Simulation summary

At the r²SCAN level, a neutral Ru vacancy (next to 1 Co, 5 Ru, 4 Ta and 4 Ti) in Ti3TaRu3Co in P4mm (32-atom cell) shows a density of states N(E) averaged over approximately EF ± 0.4 eV of 0.443 states/eV per atom, a spin polarization P close to the Fermi level of 31.28 %, a M_tot per cell of 6.178 μB and a largest atomic spin magnetic moment of 1.619 μB. At the mBEEF level, Sb replacing P (SbP) in CoFeP2Pd2 in P-4m2, tetragonal (1 in 8) shows a density of states N(E) averaged over approximately EF ± 0.4 eV of 0.560 states/eV per atom.